Nb2O5 (space group P1), hafnium dopant on a niobium site (Hf_Nb), Wyckoff 1a (0.94, 0.35, 0.53), at the chemical potential limit that most favors the defect | r2SCAN with HSE06 band edges (remark: further charges may be stable) | defect formation energy E^f for a mid-gap Fermi level: 1.18 eV
Mg5CdS6 (space group C2/m), Gd on Cd's site, in the growth that favours it most | r2SCAN with HSE06 band edges (remark: further charges may be stable) | defect formation energy E^f for a mid-gap Fermi level: -0.39 eV
monoclinic NbInO4, niobium on the indium site (Nb_In), under the most favorable growth conditions for the defect | r2SCAN with HSE06 band edges | defect formation energy E^f for a mid-gap Fermi level: -2.24 eV
Ta2BaO6 (space group P-31m), tungsten dopant on a tantalum site (W_Ta), under the most favorable growth conditions for the defect | r2SCAN with HSE06 band edges | defect formation energy E^f for a mid-gap Fermi level: -0.04 eV
Ba2LaNbO6 (space group C2/m), Ba on La's site, in the growth that favours it most | r2SCAN with HSE06 band edges | defect formation energy E^f for a mid-gap Fermi level: 0.11 eV
ordered In1.5Al0.5O3 (space group R-3), chlorine dopant on an oxygen site (Cl_O), 18f position, fractional coordinates 0.02, 0.2, 0.4, synthesis conditions most favouring the defect | r2SCAN with HSE06 band edges (remark: further charges may be stable) | defect formation energy E^f for a mid-gap Fermi level: 0.61 eV
MoO3 (space group P63/m), niobium dopant on a molybdenum site (Nb_Mo), in equilibrium with the competing phases the host would decompose into | r2SCAN with HSE06 band edges | defect formation energy E^f for a mid-gap Fermi level: 1.33 eV
Mg2Mo3O8 (space group P63mc), Nb on Mo's site, in the growth that favours it most | r2SCAN with HSE06 band edges | defect formation energy E^f for a mid-gap Fermi level: 1.05 eV
ZnInGaO4 (space group R3m), W on Zn's site, in the growth that favours it most | r2SCAN with HSE06 band edges (remark: further charges may be stable) | defect formation energy E^f for a mid-gap Fermi level: -2.74 eV
Nb2Li8O9 (space group P-1), fluorine dopant on an oxygen site (F_O), most favourable growth environment for this defect, position 2i, (x, y, z) = (0.02, 0.36, 0.86) | r2SCAN with HSE06 band edges (remark: further charges may be stable) | defect formation energy E^f for a mid-gap Fermi level: -0.87 eV
TiSrO3 (space group P4mm), chlorine dopant on an oxygen site (Cl_O), 1b site (0.5, 0.5, 0.02), under growth conditions most favorable to the defect | r2SCAN with HSE06 band edges (remark: further charges may be stable; By its imaginary polar vibration the perfect crystal would distort at 0 K, and these numbers are for the undistorted form) | defect formation energy E^f for a mid-gap Fermi level: 0.78 eV
NbK3Se4 (space group Pnma), manganese dopant on a niobium site (Mn_Nb), under the most favorable growth conditions for the defect | r2SCAN+rVV10 with HSE06 band edges (remark: further charges may be stable) | defect formation energy E^f for a mid-gap Fermi level: 0.77 eV
Zr3Ba4O10 (space group I4/mmm), chlorine dopant on an oxygen site (Cl_O), 4e site, x = 0, y = 0, z = 0.21, in the growth limit that most favours the defect | r2SCAN with HSE06 band edges (remark: further charges may be stable) | defect formation energy E^f for a mid-gap Fermi level: -0.35 eV
SnZnSbAs (space group Cc), manganese dopant on a tin site (Mn_Sn), under the most favorable growth conditions for the defect | r2SCAN+rVV10 with HSE06 band edges (remark: further charges may be stable) | defect formation energy E^f for a mid-gap Fermi level: 0.93 eV
sillenite TiBi12O20, aluminum dopant on a titanium site (Al_Ti), under the most favorable growth conditions for the defect | r2SCAN with HSE06 band edges | defect formation energy E^f for a mid-gap Fermi level: 0.27 eV
SnGe7Te8 (space group R3m), Te on Sn's site, in the growth that favours it most | r2SCAN+rVV10 with HSE06 band edges | defect formation energy E^f for a mid-gap Fermi level: 0.81 eV
FeOCl-type TiNBr, sulfur dopant on a nitrogen site (S_N), in equilibrium with the competing phases the host would decompose into | r2SCAN+rVV10 with HSE06 band edges (remark: further charges may be stable) | defect formation energy E^f for a mid-gap Fermi level: 0.35 eV
Cd4Al6MoO16 (space group I-43m), Al on Cd's site, in the growth that favours it most | r2SCAN with HSE06 band edges (remark: further charges may be stable) | defect formation energy E^f for a mid-gap Fermi level: 0.32 eV
NbLaCa2O6 (space group R3), calcium on the lanthanum site (Ca_La), under the most favorable growth conditions for the defect | r2SCAN with HSE06 band edges | defect formation energy E^f for a mid-gap Fermi level: -0.72 eV
Lu2Sn2O7 (space group Fd-3m), interstitial Sn, in the growth that favours it most | r2SCAN with HSE06 band edges (remark: further charges may be stable) | defect formation energy E^f for a mid-gap Fermi level: 3.60 eV
2H-MoS2, potassium interstitial defect (K_i), under the most favorable growth conditions for the defect | r2SCAN+rVV10 with HSE06 band edges | defect formation energy E^f for a mid-gap Fermi level: 2.48 eV
LiNbO3-type SnMgO3, native tin interstitial (Sn_i), under the most favorable growth conditions for the defect | r2SCAN with HSE06 band edges (remark: further charges may be stable) | defect formation energy E^f for a mid-gap Fermi level: -0.06 eV
ZnSr2O3 (space group Pnma), vanadium dopant on a zinc site, under the most favorable growth conditions for the defect | r2SCAN with HSE06 band edges | defect formation energy E^f for a mid-gap Fermi level: 0.62 eV
AcSF (space group P4/nmm), oxygen dopant on a fluorine site (O_F), under the most favorable growth conditions for the defect | r2SCAN with HSE06 band edges | defect formation energy E^f for a mid-gap Fermi level: 0.15 eV
Ti5BaO11 (space group P21/c), native barium interstitial (Ba_i), under the most favorable growth conditions for the defect | r2SCAN with HSE06 band edges | defect formation energy E^f for a mid-gap Fermi level: 2.28 eV
CuMgAs (space group P4/nmm), native magnesium interstitial (Mg_i), under the most favorable growth conditions for the defect | r2SCAN with HSE06 band edges (remark: further charges may be stable) | defect formation energy E^f for a mid-gap Fermi level: 2.84 eV
Ba2MgB6O12 (space group R-3), La on Ba's site, in the growth that favours it most | r2SCAN with HSE06 band edges | defect formation energy E^f for a mid-gap Fermi level: 0.29 eV
clinopyroxene ZnCaGe2O6 (space group C2/c), aluminum dopant on a zinc site (Al_Zn), under the most favorable growth conditions for the defect | r2SCAN with HSE06 band edges (remark: further charges may be stable) | defect formation energy E^f for a mid-gap Fermi level: -0.38 eV
NbCuO3 (space group P21/c), tungsten dopant on a niobium site (W_Nb), under the most favorable growth conditions for the defect | r2SCAN with HSE06 band edges (remark: further charges may be stable) | defect formation energy E^f for a mid-gap Fermi level: 0.54 eV
Sr2V2O7 (space group C2/m), W on V's site, in the growth that favours it most | r2SCAN with HSE06 band edges | defect formation energy E^f for a mid-gap Fermi level: 0.68 eV
trirutile Ta2ZnO6, aluminum dopant on a zinc site (Al_Zn), under the most favorable growth conditions for the defect | r2SCAN with HSE06 band edges | defect formation energy E^f for a mid-gap Fermi level: -0.75 eV
Hf3GeO8 (space group I-42m), hafnium on the germanium site (Hf_Ge), under the most favorable growth conditions for the defect | r2SCAN with HSE06 band edges (remark: further charges may be stable) | defect formation energy E^f for a mid-gap Fermi level: 0.85 eV